An O atom (bonded to 1 In and 2 Ga at 1.85 to 2.04 Å) in a-InGaZnO4 at a low density of 4.75 g/cm³ (sample 3, generated by quenching, no defect introduced) was studied in r2SCAN (remark: such values missed their lab check; a learned potential made the glass), where its nuclear quadrupole coupling constant C_Q of ¹⁷O equals 5.45 MHz and its electric field gradient asymmetry parameter equals 0.39. MoO2Cl2 adsorbed on a full inhibitor layer of aniline (bound by aniline → C6H6N* + ½ H2; 1.9 per nm²), less one molecule per cell, on bare ruthenium(0001) (in-plane cell area 1.57 nm²) was studied in r2SCAN+rVV10 (remark: not checked against measurements), where its adsorption energy for molecular (undissociated) adsorption, negative if favorable equals -3.11 eV. the dissociation of adsorbed HCOO into adsorbed HCO and O on Rh(111) was studied in harmonic transition-state theory on optB88-vdW//rev-vdW-DF2 (remark: the same calculation in rev-vdW-DF2 missed its lab check on barriers), where its base-10 logarithm of the forward reaction rate constant in s⁻¹ at 200 °C equals 0.2, its base-10 logarithm of the forward reaction rate constant in s⁻¹ at 300 °C equals 2.3, its base-10 logarithm of the forward reaction rate constant in s⁻¹ at 400 °C equals 3.8 and its log10 of the reverse reaction rate per site in s⁻¹ at unit coverages and 300 °C equals 5.2. gaseous N2O (name: nitrous oxide) was studied in PBE0-D3(BJ)//ωB97X-D3(BJ) (remark: this method's mean absolute error is over its lab check's limit; the ion is at best metastable), where its adiabatic electron affinity EA_ad equals -0.11 eV. Within ωB97M-V//ωB97X-D3(BJ), gaseous CoEt(CO)2 (name: dicarbonyl(ethyl)cobalt) (remark: not checked against measurements; spin-contaminated) is found to have an EA (adiabatic, to the rearranged anion) of 0.92 eV. Within r2SCAN + spin-orbit coupling, Ti2Ni-type Hf2Rh (r2SCAN-optimized geometry) is found to have a ballistic conductance per unit area across the (001) plane of 0.283 ×10¹⁵ S/m², a ballistic conductance per unit area across the (110) plane of 0.313 ×10¹⁵ S/m² and a ballistic conductance per unit area across the (111) plane of 0.328 ×10¹⁵ S/m². gaseous CoCp (name: (cyclopentadienyl)cobalt) was studied in PBE0-D3(BJ)//ωB97X-D3(BJ), where its vertical ionisation energy (VIE) equals 6.61 eV and its adiabatic IP equals 6.64 eV. Within PBEsol ΔSCF on r2SCAN+rVV10 geometries, an O atom (in a molecule with no bond to the surface; bonded to C; accepting an H bond from N) of intact adsorbed HCOOH on amorphous Si3N4 slab terminated by NH2 (4.3 nm⁻²) and NH (4.3 nm⁻²) (areal coverage of 0.86 per square nanometer) (remark: its lab check passed, but had no case like this; one small patch, and a learned potential made the glass; the surface is metastable, as it has a lower form; less sure, as electrons probably drifted into a level that the hole pulls down) is found to have an O 1s binding energy (referenced to the vacuum level of the adsorbate-free surface, calibrated to one measured line) of 536.19 eV. an interstitial Ga atom in porous organosilicate glass (SiCOH) with two methyls per three Si atoms (averaged over cells with only the lowest-energy site of each counted) was studied in PBEsol on r2SCAN geometries (remark: not checked against measurements; the glass is a bond-switching model), where its ε(+/0) − E_v equals 4.06 eV. Within r2SCAN+rVV10, the reaction O-[C3H9Si]* + MoOF4 → O-MoOF3* + [C3H9Si]F at a full inhibitor layer of (dimethylamino)trimethylsilane (bound by SiMe3(NMe2) + H* → SiC3H9* + C2H7N; 2.8 per nm²) on amorphous SiO2 with 4.1 OH per nm² (1.45 nm² cell) (remark: not checked against measurements; one patch of a glass that a learned potential made; the separated products may be too high; the slab has a lower form) is found to have a reaction energy from the separated reactants to the separated products of 0.01 eV. Within r2SCAN, N-site H (H_N) in ordered Ga0.125Al0.875N (space group Cm, No. 8) (ordered alloy, Wyckoff position 4b coordinated by 3 Al and 1 Ga atoms at 1.90 Å on average) (remark: this charge state isn't settled) is found to have a nearest-neighbour H–Al distance, charge state -2 of 1.73 Å and a H displacement from the ideal lattice site, charge state -2 of 1.14 Å. Within ωB97M-V//ωB97X-D3(BJ), dissociative electron ionisation of an isolated SnF2I molecule into SnFI⁺, atomic fluorine and 2 outgoing electrons (remark: not checked against measurements) is found to have a thermochemical threshold E_th(0 K) of 12.08 eV. Within optB88-vdW//rev-vdW-DF2, IrF6 adsorbed on Ir(211) with an Al precoverage of 3.7 nm⁻² (slab cell with a surface area of 1.09 nm²) (remark: the same calculation in rev-vdW-DF2 missed its lab check on clean surfaces; the surface itself rearranges; it may split as it lands) is found to have an E_ads (negative if bound) of -5.89 eV. Within optB86b-vdW on r2SCAN geometries, W migration by the vacancy mechanism in RuTi (space group Pm-3m) (on Ti's site, paired with a vacancy of Ti) (remark: not checked against measurements) is found to have an impurity–vacancy binding energy (positive if attractive) of 0.18 eV. Interstitial H next to interstitial O in bixbyite In2O3 (space group Ia-3) (charge 0, spin 1/2, about C1 symmetry, nucleus: In with 6 O at 2.17 to 2.24 Å, 2.64 Å from the atom with the most spin) was studied in PBEsol on HSE06 geometries (remark: this charge is never the stable one), where its e²Qq/h of ¹¹⁵In equals 153 MHz and its Voronoi spin population of the atom equals -0.004 electrons. Within LDA, wurtzite Al0.67Sc0.33N with Mg on 12.5% of the cation sites and compensating vacancies on 4.17% of the N sites (fully relaxed Al26Sc16Mg6N46 supercell, one special quasi-random structure) (remark: not checked against measurements) is found to have an a of 3.322 Å and a cell parameter c of 4.783 Å.